Calculated properties

- GdVO4 (I41/a), (001) surface, 5.6 Å film: hybrid DFT (HSE06) net magnetic moment μ 1.17 μ_B/atom
- CoAgF4 (No. 65): DFT-PBEsol (remark: not the ground state) net magnetic moment μ 0.65 μ_B/atom
- GaMn3, (10-10) slab, around 9 angstroms thick, outermost gallium swapped out for aluminum: DFT-PBEsol (remark: doubtful) net magnetic moment μ 0.36 μ_B/atom
- Hf2V2S4TeSe3, sheet: DFT (r2SCAN) net magnetic moment μ 0.19 μ_B/atom
- (10-10) Co4MoNb surface (No. 164), 4.0 Å slab: HSEsol (remark: doubtful) net magnetic moment μ 1.08 μ_B/atom
- LuFe4Ge2 (P42/mnm), (100) surface, 10.5 Å film: DFT (r2SCAN) net magnetic moment μ 1.19 μ_B/atom
- (001) Co3Si surface (No. 63), 5.5 Å slab: DFT-PBEsol net magnetic moment μ 0.81 μ_B/atom
- (100) CuCo2Ru surface (No. 119), 5.3 Å slab: rMS-RPBEl net magnetic moment μ 1.43 μ_B/atom
- Pt3V (No. 194): DFT-PBEsol net magnetic moment μ 0.00 μ_B/atom [experiment: Pt3V (Cu3Au type, Pm-3m): saturation moment per atom 0.0253 μB (atomically ordered)]
- (11-20) Cu2Ni3Co surface (No. 156), 3.7 Å slab: DFT (r2SCAN) net magnetic moment μ 0.74 μ_B/atom
- NiK2O2 (No. 139): DFT-PBEsol net magnetic moment μ 0.40 μ_B/atom
- MnPt3 (P63/mmc), (0001) surface, 6.7 Å film: GAM net magnetic moment μ 1.23 μ_B/atom
- SnFe (No. 65): DFT (r2SCAN) net magnetic moment μ 1.13 μ_B/atom
- FeCo4Ni (P3m1), (11-20) surface, 3.7 Å film: hybrid DFT (HSE06) (remark: doubtful: the cells may differ in a second way, such as a distortion that only some of them made, so their differences needn't come from the stated change) net magnetic moment μ 2.01 μ_B/atom
- CoVO4 (Cmcm), (110) surface, 13.5 Å film: DFT-PBEsol net magnetic moment μ 0.11 μ_B/atom
- Ni5Rh3 (No. 65): DFT (r2SCAN) (remark: doubtful) net magnetic moment μ 0.87 μ_B/atom
- (101) Cu4U2As5 surface (No. 139), 3.9 Å slab: PBEsol+SOC (remark: doubtful) net magnetic moment μ 0.14 μ_B/atom
- Np2Rh2In (P4/mbm): PBEsol+SOC net magnetic moment μ 1.10 μ_B/atom
- (100) InPt2Np2 surface (No. 127), 3.8 Å slab: r2SCAN+SOC net magnetic moment μ 1.65 μ_B/atom
- Bi2CuU (No. 129): HISS (remark: not the ground state) net magnetic moment μ 0.57 μ_B/atom
- (100) NiPt2Fe surface (No. 119), 9.3 Å slab: MS-B86bl net magnetic moment μ 1.20 μ_B/atom
- TiHfMnIn2S6 (No. 5): AM05 net magnetic moment μ 0.45 μ_B/atom
- Al4Cr, (101) slab, ~12 Å slab cut parallel to {215} of the tetragonal parent structure, with Ga occupying the outermost Al sites: HSEsol net magnetic moment μ 0.56 μ_B/atom
- (110) RhGdSi surface (No. 62), 3.7 Å slab: DFT (r2SCAN) net magnetic moment μ 2.42 μ_B/atom
- (100) Ti2CoS4 surface (No. 12), 5.5 Å slab: hybrid DFT (HSE06) net magnetic moment μ 0.43 μ_B/atom
- (11-20) FeLaO3 surface (No. 167), 8.2 Å slab: hybrid DFT (HSE06) net magnetic moment μ 0.87 μ_B/atom
- Fe2P2O7, (010) slab, around 12 angstroms thick, outermost iron swapped out for tin: WC net magnetic moment μ 0.48 μ_B/atom
- Ni2Pr2ON3 (No. 69): DFT-PBEsol net magnetic moment μ 0.29 μ_B/atom
- SmPtSi (I41md): DFT-PBEsol net magnetic moment μ 1.89 μ_B/atom
- (110) Mn2TaHf surface (No. 123), 4.3 Å slab: DFT (r2SCAN) net magnetic moment μ 0.92 μ_B/atom
- Ni3In (Pm-3m), (311) surface, 6.7 Å film: DFT (r2SCAN) net magnetic moment μ 0.30 μ_B/atom
- U2SiGeO8 (I-4): DFT-PBEsol net magnetic moment μ 0.33 μ_B/atom